Calculated properties

a free-standing (001) film of 6 cation layers cut from monoclinic (P21/c) ZrO2, 2×1 cell, bare, doped with 1 Al for Zr and 1 F for O per 54 Å² cell, dopants in the second cation layer / LDA on r²SCAN+rVV10 geometries (remark: the same calculation in r2SCAN+rVV10 missed its lab check) / segregation energy from the film's middle (negative if favorable) -0.517 eV per Al